LAK on r2SCAN geometries gives an O atom (bonded to 3 In and 1 Zn; 2.64 Å from the defect) at interstitial H (charge -1; as H on metal; nearest metals Ga at 1.6 Å, Zn at 2.0 Å, Ga at 2.6 Å, Zn at 3.1 Å and In at 3.2 Å) in low-density amorphous InGaZnO<sub>4</sub> (5.53 g/cm³) (remark: such values missed their lab check; a learned potential made the glass; usually not the lowest form at this charge) a quadrupole coupling C_Q of ¹⁷O of 2.40 MHz.
rev-vdW-DF2 with HSE06 band edges predicts that interstitial Mn in wurtzite aluminum nitride (P6<sub>3</sub>mc, no. 186) (μ<sub>i</sub> = μ<sub>i</sub>(pure element) for every species) (remark: a lower state may be missing; not checked against measurements) has a formation energy with Fermi level in mid gap of 5.81 eV and a most stable charge with Fermi level in mid gap of 1 e.